rVV10 run on SbBr3 (space group P-1), at 2 GPa finished: largest Br–ligand distance in the first coordination shell = 2.848 Å, change in cell volume = -9.427 %
optB86b-vdW run on monoclinic Ba2Nb2O7 (space group C2/m), -3% strain applied along the [010] axis finished: theoretical Eg = 4.32 eV
r2SCAN+rVV10 run on orthorhombic YSc2Rh3Ni3In3 (space group Imm2) finished: theoretical Eg = 0.00 eV
r2SCAN+SOC run on monoclinic Cd3In2GaP3Se3 (space group Cm) finished: atomic volume = 26.0 Å3/atom
r2SCAN+D3(BJ) run on monoclinic Rb2AuCuSe2 (space group C2/m), +2% uniaxial deformation along [100], cell otherwise fixed finished: theoretical Eg = 1.66 eV
DFT (PBEsol) run on tetragonal SrAgPd2Ga (space group I-4m2) finished: elastic constant C33 = 126.2 GPa, elastic constant C44 = 18.28 GPa, orientationally averaged unscreened plasma frequency = 4.111 eV, ab-plane unscreened plasma frequency = 4.716 eV, bulk resistivity × MFP, directional mean = 18.06 10⁻¹⁶ Ω m², basal-plane ρλ = 14.14 10⁻¹⁶ Ω m²
PET-OMat-S (machine-learned potential) run on NiAg5 (space group Cmmm) (remark: without LO-TO splitting) finished: highest Γ-point phonon frequency = 176 1/cm
AM05+SOC run on tetragonal RuAl2 (space group I4/mmm) (remark: without LO-TO splitting) finished: highest Γ-point phonon frequency = 453 1/cm